Computed values

NaNbO2S (P4/mmm), at 10 GPa | SCAN (remark: doubtful) | average electron effective mass 0.26 mₑ
Sr2TiMoO6 (Fm-3m) | DFT-PBEsol | V/N 12.1 Å3/atom
W3Mo2N5 (Cm), -0.5% biaxial strain in the (100) plane | DFT (r2SCAN) | maximum distance from N to its first-shell neighbors 2.244 angstrom | lattice strain perpendicular to the (100) planes 0.480 %
antimony(III) telluride, sheet, -1% biaxial strain in its plane | PET-OMat-S (machine-learned potential) | E_strained − E_unstrained 1.353 meV atom⁻¹ | mean normal membrane stress (tension positive) -0.665 N/m